Computed values

compound  method  remark  segregation energy from the energetically most favorable site in bulk ruthenium (negative if exothermic) [eV]
grain-boundary diffusion of F along the (11-22)[1-100] symmetric tilt boundary of hcp Ru  r²SCAN  this method missed its lab check  -0.98